Simulation summary

B-Nb2O5 (C2/c), Re on Nb's site
functional: r²SCAN with HSE06 band edges
remark: such peaks were too low in GaN
PL peak position for radiative hole capture by the +1 charge state: 1.88 eV

reaction Ir(hfac)(CO)2* → Ir(CO)2* + hfac* on Ir(211) precovered with 5.5 H per nm², 1.82 nm² cell, hfac: hexafluoroacetylacetonate
functional: rev-vdW-DF2
Ir-O separation at the saddle point for the dissociating bond: 3.12 Å
magnitude of the imaginary vibrational wavenumber at the saddle point, slab kept rigid: 68 cm⁻¹
q$_{Bader}$(ads) at the TS: -0.72 e
ZPE(TS) − ZPE(reactant state): -0.02 eV

θ-TaN(0001), with a full layer of NH in the places of the next N, band of the N-H stretch of NH bonded to three Ta (12 modes per cell), in-plane cell area of 0.9 nm²
functional: r²SCAN+rVV10
remark: not checked against measurements; an idealized termination
IR intensity per cell with the field normal to the surface: 0.9 km/mol

AlCl3 adsorbed on the Cl-precovered (8.6 nm⁻²), Al/Sc-terminated Al3Sc(111) surface, in-plane cell area 1.16 nm²
functional: rev-vdW-DF2
remark: this method missed its lab check on clean surfaces; an adsorbed state may be short-lived; it binds differently on the clean surface
shift in adsorption energy vs. the clean surface (positive if weaker): 1.44 eV

α-quartz SiO$_{2}$, C–S defect pair (C$_{\mathrm{Si}}$–S$_{\mathrm{O}}$), charge +1, spin 1/2, about C1 symmetry, nucleus: S with 1 Si at 2.09 Å, part of the defect and with the most spin
functional: DD-PBE0 on HSE06 geometries
remark: the isotropic part lacks core polarization
isotropic hyperfine parameter a for ³³S: 13.3 MHz
³³S axial hyperfine coupling constant b (where A∥ = a + 2b): 84.2 MHz

3C-SiC (F-43m), Al on Si's site next to B on C's site, in its lowest form at each charge
functional: HSE06
remark: the pair may not be bound; not checked against measurements
relaxation volume in charge state -2 with the Fermi level at the valence band maximum: 9.2 Å3
relaxation volume in charge state -2 with the Fermi level at the conduction band minimum: 10.0 Å3
slope of defect formation energy vs. (001) biaxial tensile strain, charge state -2, Fermi level at VBM: -177 meV/%
strain derivative of the defect formation energy for uniaxial stress along [110] (tensile strain positive), charge state -2, E$_{F}$ at the VBM, minimum over defect orientations: -97 meV/%
maximum strain derivative of the defect formation energy over orientations, uniaxial tension along [110], charge state -2, Fermi level at the VBM: -91 meV/%

amorphous InGaZnO$_{4}$ surface at a coverage of 6.9 OH per nm², F atom (in F4Mo; bonded to Mo) of the adsorbed product of the step O-H* + O-MoF5* → (O)2MoF4* + HF (earlier: MoF6 binds at O-H and loses F as HF), adsorption density 0.86 nm⁻²
functional: HSE06 ΔSCF on r²SCAN+rVV10 geometries
remark: not checked against measurements; one small patch, and a learned potential made the glass; the surface is metastable, as it has a lower form; the product may have lower forms
F 1s XPS chemical shift referenced to the F atom bonded to Mo in the free MoF$_{6}$ molecule: -2.63 eV

alpha-Al$_{2}$O$_{3}$, Cl–Ge defect pair (Cl$_{\mathrm{O}}$–Ge$_{\mathrm{Al}}$), charge -1, spin 1/2, about C1 symmetry, nucleus: O with 4 Al at 1.86 to 1.99 Å, 2.81 Å from the atom with the most spin
functional: PBEsol on HSE06 geometries
¹⁷O isotropic hyperfine coupling constant: -61.6 MHz
A$_{dip}$(¹⁷O) (A∥ = A$_{iso}$ + 2A_dip): -5.18 MHz
¹⁷O NQCC: 2.10 MHz
N↑ − N↓ in the atom's Voronoi cell: 0.051 electrons

an N vacancy with added 2 F near the interface of Si3N4 on the polar faces of GaN, 1.4 Å into the amorphous Si3N4 from interface 2, the N face, (000-1), of GaN against Si3N4
functional: HSE06
remark: one site in one model
total spin moment in charge state 0: 1 μ_B
largest atomic Hirshfeld spin population, on N, charge state 0: 0.74 μ_B

pristine Mo(110), band of the rock of CH3 bonded to C (mixed with the twist of CH2 bonded to C and three Mo; the lower in wavenumber of 2 such; one mode per cell) at the reacting site before the step Et* → CH2=CH2* + H* (earlier: Et is adsorbed alone), in-plane cell area of 1.1 nm²
functional: r²SCAN+rVV10
remark: not checked against measurements
IR intensity per cell with the field normal to the surface: 0.0 km/mol

polar orthorhombic (Pca21) ZrO$_{2}$ with Ce on 6.25% of the cation sites, (001) film, +2% biaxial strain, Zr$_{30}$Ce$_{2}$O$_{64}$ SQS cell, homogeneous polarization switching via the tetragonal phase
functional: r2SCAN
remark: not checked against measurements; the tetragonal structure is no minimum here, so the path may pass by others
E$_{reversed}$ − E$_{initial}$ (dopants fixed in place): 2.7 meV per formula unit
switched charge density along c divided by two (P$_{s}$): 40.0 μC/cm²

initially bare Cu$_{2}$O(111) surface at HBr coverage of 4.8 nm⁻², removal of one surface atom as H2O(g), surface area of 1.24 nm² per cell
functional: rev-vdW-DF2//r²SCAN+rVV10
remark: not checked against measurements; a rebuilt layer, which a real surface needn't reach; an upper bound
energy of removal at the most favourable site found, using surface ligands where any are needed: 0.64 eV

the gas-phase dissociative electron attachment e⁻ + Pd(OH)(hfac) → Pd(hfac) + OH⁻, hfac: hexafluoroacetylacetonato
functional: PBE0-D3(BJ)//ωB97X-D3(BJ)
remark: not checked against measurements
minimum energy thermochemically required for the reaction at 0 K: 0.71 eV

interstitially incorporated W in amorphous LaAlO$_{3}$, net charge +6, mean of per-cell minimum-energy sites
functional: r2SCAN
remark: this method missed its lab check; a learned potential made the glass
shortest W–X distance (X = any atom): 1.80 Å

Ta adatom on free-standing 1L 1H-MoTe$_{2}$ with one top-face Te atom exchanged for O, at the minimum-energy position
functional: r²SCAN+rVV10
closest Ta–Te distance: 2.75 Å

europium-doped o-HfO$_{2}$ (Pbcn), dopant content 6.25% of cation sites, compensating oxygen-vacancy content 1.56% of oxygen sites, stress-free, Hf$_{30}$Eu$_{2}$O$_{63}$ SQS supercell, one configuration
functional: r2SCAN
remark: not checked against measurements
minimum pseudocubic lattice parameter: 4.955 Å
b$_{pc}$ (a$_{pc}$ ≤ b$_{pc}$ ≤ c$_{pc}$): 5.233 Å
pseudocubic long-axis length: 5.707 Å

aqueous conversion of [Mg(C2O4)(OH)(H2O)3]⁻ (octahedral, singlet, ligand bound by 2 carboxyl O) to [Mg(C2O4)(OH)(H2O)]⁻ (tetrahedral, singlet, ligand bound by 2 carboxyl O), balanced by liquid water; ligand, in any protonation state: oxalate
functional: ωB97M-V/SMD//B3LYP-D4 with no outer waters
remark: not checked against measurements
standard Gibbs energy difference (products − reactants) at 25 °C: 10.9 kJ mol⁻¹

Co(CO)$_{4}$ on Co/Si-terminated CoSi(100) with 3.4 preadsorbed CO per nm², in-plane cell area 1.17 nm²
functional: RPBE//rev-vdW-DF2
remark: the same calculation in rev-vdW-DF2 missed its lab check on clean surfaces; it may split as it lands
adsorption energy E$_{ads}$ (negative = bound): -0.84 eV

anatase TiO2 with 1 Y for Ti and 1 V for Ti in 16 formula units, lowest arrangement found, stress-free, space group P1, the ideal anatase cell's axes a ≤ b, single domain at 0 K and fixed strain
functional: PBEsol
remark: the same calculation in r2SCAN+rVV10 missed its lab check; the cell is polar, so this may be a frozen ferroelectric's response
mean static dielectric constant ε$_{0}$: 45.8
static relative permittivity along the a axis: 50.0
static κ along the b axis: 57.0
static dielectric tensor component ε$_{cc}$: 30.2

dissociation of adsorbed CH$_{3}$CH$_{2}$OH into adsorbed CH$_{3}$CH$_{2}$O and H on Cl-precovered Ru(0001) (5.9 Cl atoms per nm²), in-plane cell area 1.02 nm²
functional: rev-vdW-DF2
O-H separation at the saddle point for the dissociating bond: 1.44 Å
magnitude of the imaginary vibrational wavenumber at the saddle point, slab kept rigid: 1170 cm⁻¹
q$_{Bader}$(ads) at the TS: -0.30 e
ZPE(TS) − ZPE(reactant state): -0.23 eV

initially bare Al(111), then modified (added Cl: 10.9 per nm²), recoil ejection of AlCl2 from the surface, kick along the outward normal to the group AlCl2 as a whole, which has 2 Al-Cl bonds to the surface and whose Al lies 1.96 Å below the highest atom, 0.83 nm² cell at 0 K, one trajectory after a recoil of 3.154 eV, the departing fragment being the kicked atoms with any ligands that hung on them, less any that have broken away
functional: r²SCAN molecular dynamics
inward force on the departing fragment at 666.4 fs: -0.29 eV/Å

bare Co(0001) surface, I atom (bonded to Si, and to 2 Co of the surface; one of 2 alike) of intact adsorbed SiH2I2, adsorption density 1.19 nm⁻²
functional: r²SCAN ΔSCF on r²SCAN+rVV10 geometries
remark: not checked against measurements; at best metastable, as a reacted form is lower
BE(I 3d5/2) + Φ(adsorbate-free surface) − BE(I 3d5/2, I bonded to Si in SiH$_{2}$I$_{2}$ gas): -0.89 eV
I 3d5/2 BE shift, initial-state part (adsorbate-free surface WF added, reference: I bonded to Si in gas-phase SiH$_{2}$I$_{2}$): 2.10 eV
I 3d5/2 BE shift due to final-state effects, referenced to I bound to Si in SiH$_{2}$I$_{2}$ vapor (WF of the adsorbate-free surface added to the BE): -2.99 eV

wet-etch step in which HF in water breaks the Ga-As bond of the GaAs cluster model Ga(OH)$_{2}$(H$_{2}$O)-AsH$_{2}$, with 1 additional explicit H₂O, etchant 1 mol/L, path beginning with the incoming ligand binding to the metal
functional: ωB97M-V/C-PCM//B3LYP-D4
remark: this method missed its lab check; includes the metal's uptake of water; the metal may hold too few waters
G(reactant complex) − G(separated reactants) at 25 °C: -3.5 kJ mol⁻¹
free energy of activation from the separated reactants to the first transition state at 25 °C (Ga–F bond formation with 2 hydrogen transfers): 23.9 kJ mol⁻¹
free-energy difference at 25 °C (first intermediate, with the bond intact and a non-water entering group attached to the metal, minus separated reactants): -31.5 kJ mol⁻¹
free energy of the second transition state (3 hydrogen transfers) with respect to the isolated reactants at 25 °C: 57.5 kJ mol⁻¹
free energy of intermediate 2, with the bond unbroken and a new non-aqua ligand on the metal centre, relative to the isolated reactants at 25 °C: 28.6 kJ mol⁻¹
relative Gibbs energy of the post-reaction complex (25 °C, separated reactants as zero): 7.7 kJ mol⁻¹

layered hexagonal (held flat) ZnO with Li on 8.33% of the cation sites and B on 8.33% of the cation sites, stress-free, one quasi-random Zn40Li4B4O48 cell
functional: r²SCAN+rVV10
Q$_{Bader}$(Zn), mean: 1.31 e
Q$_{Bader}$(Li), mean: 0.89 e
Q$_{Bader}$(B), mean: 2.39 e
Q$_{Bader}$(O), mean: -1.36 e

coherent, periodic (110) multilayer of perovskite-phase SrTiO$_{3}$ and SrZrO$_{3}$, 2:2 layering, zero stress, Pc, pc axes labelled a ≤ b
functional: r²SCAN+rVV10
remark: not checked against measurements
cell length a: 3.995 Å
b: 3.995 Å
lattice constant c: 4.047 Å
unit-cell volume per formula unit (V/Z): 64.57 Å3
average cation–anion–cation bond angle between linked octahedra: 161.6 °

amorphous In-Ga-Zn oxide (In:Ga:Zn = 2:3:1), Ga atom (bonded to 4 O at 1.82 to 1.85 Å), defect-free, quenched sample 4
functional: r²SCAN with semicore states
remark: such values missed their lab check; a learned potential made the glass
NQCC C_Q for Ga-71: -6.2 MHz

amorphous In$_{2}$O$_{3}$, O atom (bonded to 3 In; 3.33 Å from the defect) at interstitial H (charge +1; as a hydroxyl; nearest metals In at 2.4 Å, In at 2.7 Å, In at 2.7 Å, In at 2.8 Å and In at 2.8 Å)
functional: HSE06 on r²SCAN geometries
remark: such values missed their lab check; a learned potential made the glass
¹⁷O NMR quadrupolar coupling parameter C_Q: 4.80 MHz

HfO2 (Pca21), F on O's site next to F on O's site, charge -1, spin 1/2, on the O site with 3 Hf at a mean 2.10 Å and the O site with 4 Hf at a mean 2.18 Å, about C1 symmetry, nucleus: Hf with 6 O at 2.09 to 2.26 Å, 3.19 Å from the atom with the most spin
functional: HSE06
remark: hardly checked against measurements for such a metal; this charge is never the stable one; the electron may be partly the host's own; the orbital term is left out, and may be large; the isotropic part lacks core polarization
smallest-magnitude principal value of the ¹⁷⁷Hf hyperfine tensor: -18.7 MHz
¹⁷⁷Hf A-tensor eigenvalue of intermediate magnitude: -37.7 MHz
largest-magnitude principal value of the ¹⁷⁷Hf hyperfine tensor: -39.5 MHz

In3AlAs4 (P-43m), Ag on In's site, an ordered alloy
functional: r²SCAN+rVV10
remark: this charge state isn't settled
shortest Ag–As separation, defect charge 0: 2.55 Å
off-center displacement of Ag (charge state 0): 0.03 Å

reaction SiH$_{3}$Cl* → SiH$_{3}$* + Cl* on Si-terminated TaSi$_{2}$(10-12) precovered with 9.2 Cl per nm², in-plane cell area 1.53 nm²
functional: optB88-vdW//rev-vdW-DF2
remark: the same calculation in rev-vdW-DF2 missed its lab check on clean surfaces' barriers; the layer has a lower arrangement that the search missed; the barrier may be too high, as the path starts above the reactants' lowest state; the surface itself rearranges; counts from the reactant's rearranged layer; the top may be too high, as its layer is in a higher form than the reactant's; may include a further rebuilding of the surface; the layer is metastable
transition-state energy referenced to the vapour-phase reactant: 2.60 eV

fluorinated (-111) facet of m-HfO$_{2}$ carrying 18.3 F per square nanometre, reaction Hf(SCH3)* + 3 F* → Hf vacancy + HfF3(SCH3)(g) at a top Hf atom (originally bonded to 6 F; already out on the surface, 6.3 Å from its lattice site), surface: rebuilt, cell area: 1.31 nm²
functional: RPBE//r²SCAN+rVV10
remark: not checked against measurements; the surface has many rebuilt forms, and lower ones may exist; the surface is metastable, as it has a lower form
desorption energy (E$_{des}$) of the etch product: -0.28 eV

V$_{2}$AlC (P6$_{3}$/mmc), Ni interstitial migration
functional: optB86b-vdW on r²SCAN geometries
remark: not checked against measurements
barrier to migration parallel to the (001) plane: 0.69 eV
upper bound on the migration barrier for three-dimensional diffusion: 6.10 eV
formation energy of the highest transition state for Ni migration, referenced to bulk Ni: 2.02 eV